Formula & System & Theory & Remark & ΔE$_{B}$(O 1s, initial state) with respect to the pristine-film O average [eV] & Initial-state O 1s core-level binding energy shift relative to the same atom in the defect-free structure [eV] \\
\hline
a-InGaZnO (In:Ga:Zn = 1:4:1) & O atom (bonded to 1 Ga and 2 Zn; 2.40 Å from the defect) at an O vacancy (charge 0; the missing O was bonded to 1 In, 1 Ga and 1 Zn; nearest metals In at 2.3 Å, Zn at 2.3 Å, Ga at 2.6 Å, Ga at 2.6 Å and Zn at 3.2 Å) & r2SCAN & not checked against measurements; a learned potential made the glass; it may ionize in a larger cell; includes a lasting rearrangement of the glass; with the core hole its sign may differ & 0.07 & 0.15 \\
a-InGaZnO (In:Ga:Zn = 1:2:1) & O atom (of a hydroxyl; neighbours Ga at 1.89 Å (which has 4 O), In at 2.23 Å (6 O); H at 0.975 Å; 0.98 Å from the defect) at interstitial H (charge +1; as a hydroxyl; nearest metals Ga at 2.5 Å, In at 2.7 Å, In at 3.0 Å, Zn at 3.0 Å and Ga at 3.1 Å) & r2SCAN & not checked against measurements; a learned potential made the glass; without the cell's charged background, about 0.2 eV higher per unit of positive charge; with the core hole its sign may differ & 1.02 & 1.69 \\
a-InGaZnO (In:Ga:Zn = 1:3:2) & O atom (bonded to 1 In, 1 Ga and 1 Zn; to 1 In, 1 Ga and 2 Zn without the defect; 3.02 Å from the defect) at an O vacancy with one H 2.5 Å away (charge -1; as H on metal; the missing O was bonded to 2 In, 1 Ga and 1 Zn; the metals nearest to the vacant site are In at 1.8 Å, In at 1.9 Å, Ga at 2.3 Å, Zn at 2.5 Å and Zn at 3.7 Å) & r2SCAN & not checked against measurements; a learned potential made the glass; metals trap two of the electrons, and in HSE06 such forms are almost never as stable as charge +1; without the cell's charged background, about 0.2 eV higher per unit of positive charge; with the core hole its sign may differ & -0.23 & -0.49 \\
a-InGaZnO (In:Ga:Zn = 1:1:2) & O atom (bonded to 2 Ga and 1 Zn; 3.30 Å from the defect) at interstitial H (charge -1; as a hydroxyl; nearest metals Ga at 2.3 Å, Zn at 2.5 Å, Ga at 2.5 Å, Ga at 2.8 Å and Zn at 3.0 Å) & r2SCAN & not checked against measurements; a learned potential made the glass; metals trap two of the electrons, and in HSE06 such forms are almost never as stable as charge +1; includes a lasting rearrangement of the glass; without the cell's charged background, about 0.2 eV higher per unit of positive charge; with the core hole its sign may differ & 0.21 & -0.21 \\
a-InGaZnO (In:Ga:Zn = 3:1:1) & O atom (bonded to 2 In and 1 Ga; 3.24 Å from the defect) at an O vacancy with one H 2.9 Å away (charge -1; as H on metal; the missing O was bonded to 2 In, 1 Ga and 1 Zn; the metals nearest to the vacant site are In at 1.4 Å, Ga at 1.7 Å, In at 2.5 Å, Zn at 2.5 Å and In at 3.6 Å) & r2SCAN & not checked against measurements; a learned potential made the glass; metals trap two of the electrons, and in HSE06 such forms are almost never as stable as charge +1; without the cell's charged background, about 0.2 eV higher per unit of positive charge; with the core hole its sign may differ & -0.07 & -0.34 \\
amorphous Ga-Zn oxide (Ga:Zn = 1:2) & O atom (bonded to 1 Ga and 2 Zn; 2.72 Å from the defect) at interstitial H (charge +1; as a hydroxyl; nearest metals Ga at 2.3 Å, Zn at 2.4 Å, Ga at 2.4 Å, Ga at 2.6 Å and Zn at 2.7 Å) & r2SCAN & not checked against measurements; a learned potential made the glass; without the cell's charged background, about 0.2 eV higher per unit of positive charge; with the core hole its sign may differ & -0.33 & 0.06 \\
amorphous In-Zn oxide (In:Zn = 5:1) & O atom (bonded to 4 In; 2.13 Å from the defect) at an O vacancy (charge +2; the missing O was bonded to 4 In; nearest metals In at 2.3 Å, In at 2.7 Å, In at 2.7 Å, In at 2.9 Å and In at 3.5 Å) & r2SCAN & not checked against measurements; a learned potential made the glass; includes a lasting rearrangement of the glass; without the cell's charged background, about 0.2 eV higher per unit of positive charge; with the core hole its sign may differ & 0.64 & 0.35 \\
a-InGaZnO (In:Ga:Zn = 2:3:1) & O atom (bonded to 1 In and 3 Ga; to 3 Ga without the defect; 2.70 Å from the defect) at an O vacancy holding one H (charge -1; as H on metal; the missing O was bonded to 2 In and 2 Ga; nearest metals In at 1.6 Å, In at 2.1 Å, Ga at 2.2 Å, Ga at 2.3 Å and Zn at 3.4 Å) & r2SCAN & not checked against measurements; a learned potential made the glass; metals trap two of the electrons, and in HSE06 such forms are almost never as stable as charge +1; without the cell's charged background, about 0.2 eV higher per unit of positive charge; with the core hole its sign may differ & 0.47 & -0.27 \\
amorphous In-Ga-Zn oxide (In:Ga:Zn = 1:3:6) & O atom (bonded to 1 In, 1 Ga and 2 Zn; 2.64 Å from the defect) at an O vacancy holding two H (charge 0; as two H on metals; the missing O was bonded to 3 In and 1 Zn; nearest metals Zn at 2.3 Å, In at 2.3 Å, In at 2.4 Å, In at 2.5 Å and In at 3.0 Å) & r2SCAN & not checked against measurements; a learned potential made the glass; with the core hole its sign may differ & -0.01 & -0.06 \\
a-InGaZnO (In:Ga:Zn = 10:1:1) & O atom (bonded to 2 In, 1 Ga and 1 Zn; 3.26 Å from the defect) at an O vacancy holding two H (charge +2; as one H on metal and a hydroxyl; the missing O was bonded to 3 In and 1 Ga; nearest metals Ga at 1.8 Å, In at 2.2 Å, In at 2.5 Å, In at 2.8 Å and In at 3.6 Å) & r2SCAN & not checked against measurements; a learned potential made the glass; includes a lasting rearrangement of the glass; without the cell's charged background, about 0.2 eV higher per unit of positive charge; with the core hole its sign may differ & 0.49 & -0.50 \\
non-crystalline In$_{2}$O$_{3}$ & O atom (bonded to 4 In; 3.00 Å from the defect) at an O vacancy holding one H (charge +1; as H on metal; the missing O was bonded to 4 In; nearest metals In at 2.0 Å, In at 2.4 Å, In at 2.5 Å, In at 2.6 Å and In at 3.4 Å) & r2SCAN & not checked against measurements; a learned potential made the glass; without the cell's charged background, about 0.2 eV higher per unit of positive charge; with the core hole its sign may differ & -0.03 & 0.01 \\
non-crystalline InGaZnO$_{4}$ & O atom (bonded to 1 In, 2 Ga and 1 Zn; 3.14 Å from the defect) at an O vacancy with one H 2.3 Å away (charge +1; as H on metal; the missing O was bonded to 1 In, 1 Ga and 2 Zn; the metals nearest to the vacant site are Ga at 2.0 Å, Zn at 2.2 Å, Zn at 2.4 Å, In at 3.0 Å and Ga at 3.1 Å) & r2SCAN & not checked against measurements; a learned potential made the glass; without the cell's charged background, about 0.2 eV higher per unit of positive charge; with the core hole its sign may differ & 0.65 & 0.12 \\